Calculated properties

compound	case	functional	remark	result
CF4 on clean Ta(110)	coverage 0.81 × 10¹⁴ cm⁻², molecular state	r²SCAN+rVV10	this method missed its lab check; the program warned about an electronic state	energy of adsorption, negative when adsorption is favorable -0.18 eV
α-cristobalite SiO2(101) with 4.9 single silanols per nm²	reaction O-H* + SiMe3(NHSiMe3) → O-SiMe2(NHSiMe3)* + CH4 (first ligand exchange), 1.63 nm² cell	r²SCAN+rVV10	this method missed its lab check on barriers	activation energy from the adsorbed state 1.82 eV; transition-state energy relative to the separated reactants 0.87 eV; reverse barrier from the adsorbed products 3.21 eV; overall energy barrier including desorption (largest rise from any state to a subsequent one) 1.82 eV
MoOBr adsorbed on Si-terminated hexagonal MoSi2(10-11)	-	rev-vdW-DF2	-	adsorption zero-point energy difference, adsorbed minus free state 0.05 eV; net atoms-in-molecules (AIM) charge of the adsorbate -1.21 e; ΔWF on adsorption, 1.07 nm² per adsorbate -0.17 eV; highest-frequency harmonic mode of the adsorbate 607 cm⁻¹
HfBr4/H/Si0.5Ge0.5(100)-(2×1) with 1 ML H, i.e. one H per surface dimer atom	coverage 0.82 × 10¹⁴ cm⁻², molecular state	r²SCAN+rVV10	not checked against measurements; one random arrangement of the alloy	energy of adsorption, negative when adsorption is favorable -0.53 eV
periclase (magnesia)	substitutional Cd impurity at the Mg site (CdMg), charge-state-specific ground-state geometry	hybrid DFT (HSE06)	not checked against measurements	relaxation volume for q = +1, EF at the VBM 8.4 Å3; trace of the relaxation volume tensor for q = +1, EF at the CBM 18.7 Å3
C-substituted TaSi2(10-12) (Si-terminated, one Si → C, site depth 0.4 Å)	C moves off-site on relaxation	rev-vdW-DF2	-	perpendicular height of carbon measured from the outermost atoms of the clean surface -0.69 Å; Δr(C) relative to the lattice site 1.82 Å; shortest C–Si distance 1.94 Å; shortest C–Ta distance 2.07 Å; AIM atomic charge q_C -1.86 e; largest host-lattice atomic displacement u_max 0.25 Å
single Mn adatom on a WS2 monolayer	unreacted with the surface	HSE06+D3(BJ)//r²SCAN+rVV10	the same calculation in r2SCAN+rVV10 missed its lab check	energy gain on adsorption of an isolated atom, E(slab) + E(free atom) − E(adatom/slab) 0.44 eV
CCO adsorbed on Rh(111) with an O precoverage of 7.9 nm⁻²	supercell area of 1.01 nm²	optB88-vdW//rev-vdW-DF2	the same calculation in rev-vdW-DF2 missed its lab check on clean surfaces; the layer rearranges into a higher form than its reference, and a lower one may exist; the search may have missed a lower arrangement of the layer	ΔE_form with CH4, H2O and H2 gases as the energy reference 3.88 eV; change in adsorption energy relative to the clean surface (positive = weaker binding) 1.12 eV
gas-phase reaction Ga(mmp)3 → Ga(mmp)2 + mmp	mmp: 1-methoxy-2-methyl-2-propoxo	a collision-limit estimate on PBE0-D3(BJ)	not checked against measurements	upper-bound log10 k(p→∞) at 200 °C, with k in s⁻¹ -20.2; upper-bound log10 k(p→∞) at 300 °C, with k in s⁻¹ -12.8; upper-bound log10 k(p→∞) at 400 °C, with k in s⁻¹ -7.7
bare W(110) surface	reaction Mo(cht)(CO)3 → C10H7MoO3* + H* (by C-H scission; Mo(cht)(CO)3 = tricarbonyl(cycloheptatriene)molybdenum) at a full inhibitor layer of acetylacetone (enol) (bound by Hacac → C5H7O2* + ½ H2; 2.7 per nm²), less one molecule per cell,, surface cell area 1.48 nm²	optB88-vdW//r²SCAN+rVV10	not checked against measurements	transition-state energy relative to the separated reactants -2.79 eV; activation barrier from the adsorbed state 0.54 eV; change in transition-state energy due to the inhibitor (inhibited − uninhibited, most favorable site on each) 1.92 eV; adsorbed-product state energy with respect to the isolated reactants -3.32 eV
As-for-Si substitution at the (114)[1-10] symmetric tilt grain boundary in WSi2 with the C11b structure	areal solute density 1/0.82 nm⁻²	DFT (r2SCAN)	not checked against measurements	solute segregation energy to the energetically preferred site from a substitutional site in bulk WSi2 (negative if bound) -0.68 eV
clean (101) facet of anatase-phase TiO2	ordered monolayer of the phosphonic acid C11H25O4P (R-PO(OH)2 → RPO3H* + H*, R = 11-hydroxyundecyl, H* on a surface anion), 5.17 molecules per square nanometre, with 2 in the computational cell	optB88-vdW on rev-vdW-DF2 geometries	not checked against measurements; protons moved, so the layer isn't quite the equation's product	average reaction energy per adsorbate (uncoated surface and gas as reference, negative = favourable) -3.41 eV